crystal  space group  system  functional  result
GeSiO4  No. 14  -  HSE06@PBE  theoretical bandgap 5.10 eV
Ca2Pd4ZnSb3  P-4m2  neutral Pd vacancy (site 1 of 3), 30-atom cell  DFT-PBEsol  density of states within about 0.4 eV of the Fermi energy 0.456 states/eV per atom
InSbTe2  R3m  (11-20) surface, 8.6 Å film  MGGAC  ionization energy 4.72 eV
cubic HfV2O7  No. 205  -  HISS  theoretical maximum gap around the Fermi energy 5.040 eV; theoretical energy separation between the highest filled and lowest empty states 5.040 eV